compound & space group & theory & result \\
\hline
C3H8ON2 & Fdd2 & r2SCAN+rVV10 & elastic stiffness constant C$_{11}$ 14.4 GPa; elastic stiffness constant C$_{12}$ 10.9 GPa; elastic stiffness constant C$_{13}$ 5.9 GPa; elastic stiffness constant C$_{22}$ 16.0 GPa; elastic stiffness constant C$_{23}$ 3.8 GPa; elastic stiffness constant C$_{33}$ 57.7 GPa \\
TlAgBaI4 & P21/m & r2SCAN+rVV10 & average Bader charge of Tl 0.64 e; average Bader charge of Ag 0.26 e; average Bader charge of Ba 1.51 e; average Bader charge of I -0.60 e \\
Ga1 Mg6 Rh5 & Immm & r2SCAN meta-GGA & Im ε$_{inter}$ at ħω = 3 eV 7.9; Im ε$_{inter}$ at ħω = 5 eV 5.6 \\
B5 Y2 & C2/c & r2SCAN meta-GGA & average interband ε₂ between 800 and 2500 nm 25 \\
B2 Ga1 Ni6 & Immm & r2SCAN meta-GGA & average Bader charge of Ni 0.02 e; average Bader charge of Ga 0.39 e; average Bader charge of B -0.24 e \\
Mo3 W4 & I4/mmm & r2SCAN meta-GGA & average Bader charge of W -0.06 e; average Bader charge of Mo 0.07 e \\
Ca3 P2 Pd7 & Cmmm & r2SCAN meta-GGA & closest Pd–P contact distance 2.29 angstrom; closest Ca–Pd contact distance 2.89 angstrom \\
ordered Mg$_2$In$_{0.5}$Ga$_{0.5}$ & P4/mmm & r2SCAN meta-GGA & absolute value of the nuclear quadrupole coupling constant of indium 143 MHz; highest nuclear quadrupole resonance frequency of indium 23.8 MHz; EFG tensor eigenvalue V$_{zz}$ for Ga 2.23 ×10²¹ V/m²; (V$_{xx}$ − V$_{yy}$)/V$_{zz}$ at the Ga site 0.00; absolute value of the nuclear quadrupole coupling constant of gallium 9.24 MHz; highest nuclear quadrupole resonance frequency of gallium 4.62 MHz \\
AgCm$_3$SnS$_7$ & P6$_3$ & r2SCAN meta-GGA & average Bader charge of Ag 0.27 e; average Bader charge of Cm 1.90 e; average Bader charge of Sn 1.61 e; average Bader charge of S -1.08 e \\
Ge1 Se2 Zn1 & R3m & r2SCAN+rVV10 & elastic stiffness constant C$_{11}$ 86.7 GPa; elastic stiffness constant C$_{12}$ 41.3 GPa; elastic stiffness constant C$_{13}$ 28.0 GPa; elastic stiffness constant C$_{33}$ 73.2 GPa; elastic stiffness constant C$_{44}$ 19.3 GPa; elastic stiffness constant C$_{14}$ 2.2 GPa \\
Mo1 Ta3 W2 & Cmmm & r2SCAN meta-GGA & closest Ta–Mo contact distance 2.78 angstrom; closest Ta–W contact distance 2.79 angstrom \\
B2 Fe5 Nb1 Ti2 & P4/mbm & r2SCAN meta-GGA & V/N 10.9 Å³ per atom \\
Ag4 Sc5 Zr1 & P4/mmm & r2SCAN meta-GGA & EFG tensor eigenvalue V$_{zz}$ for Zr 3.18 ×10²¹ V/m²; (V$_{xx}$ − V$_{yy}$)/V$_{zz}$ at the Zr site 0.00; absolute value of the nuclear quadrupole coupling constant of zirconium 13.5 MHz; highest nuclear quadrupole resonance frequency of zirconium 4.06 MHz \\
As1 Nb3 S3 & P6$_3$/m & r2SCAN meta-GGA & elastic stiffness constant C$_{11}$ 143 GPa; elastic stiffness constant C$_{12}$ 46.5 GPa; elastic stiffness constant C$_{13}$ 71.7 GPa; elastic stiffness constant C$_{33}$ 194 GPa; elastic stiffness constant C$_{44}$ 69.8 GPa \\
Rb2LiPaTe4 & P2/m & r2SCAN+rVV10 & number of 4p electrons per rubidium atom in filled states 6.0; mean energy of the filled rubidium 4p states measured from the valence band edge -11.13 eV; number of 6d electrons per protactinium atom in filled states 2.8; number of 5f electrons per protactinium atom in filled states 1.7; mean energy of the filled protactinium 5f states measured from the valence band edge -0.86 eV; number of 5s electrons per tellurium atom in filled states 1.7 \\
Ga1 In8 Sn5 & I$\bar{4}$ & r2SCAN meta-GGA & DOS at the Fermi level (SOC included) 0.54 per eV per atom \\